First-principles data

r2SCAN run on Hf3ZrCo2 [Pmc21], (110) surface, 7.6 Å film finished: calculated band gap = 0.00 eV